Calculated properties

compound, space group, system, functional, remark, surface formation energy [J/m²]
C4ScTa4, I4/m, (001) facet, r2SCAN, -, 2.03
BeCdO2, Pna21, (210) facet, r2SCAN, -, 0.98
NbP8Zr3, Pm, (210) facet, r2SCAN, -, 0.97
CaNaO4Sb, Pnma, (112) facet, r2SCAN, -, 0.98
P7Pt9Sr5, P-6, (12-31) facet, r2SCAN+rVV10, -, 1.02
La2Ru2Tm3, I4/mmm, (001) facet, r2SCAN, -, 0.72
Pt4InSn3, P63/mmc, (10-10) surface, r2SCAN, -, 1.02
AlAs12In14Sb3, P1, (-111) facet, r2SCAN, -, 0.68
AlCoO3, R-3, "(10-14) facet, spin polarisation off", r2SCAN, -, 2.46
H2LiO4V, C2, (100) facet, r2SCAN+rVV10, -, 0.33
o-B3Ni4, -, "(311) facet, spin polarisation off", PBEsol, -, 2.58
ordered Ga0.25Al0.75N, Pmn21, (230) facet, r2SCAN+rVV10, -, 2.57
F16HgMoO16P8Tl6, C2/m, (11-1) facet, r2SCAN+rVV10, perhaps lowered by a distortion, 0.21
IrPd3Te4, P-3m1, (10-10) facet, r2SCAN, -, 0.51
Zr2Al4C5, R-3m, (0001) surface, r2SCAN, -, 1.19
Cs3Ga3Te2S4, C2/c, (010) surface, r2SCAN, -, 0.09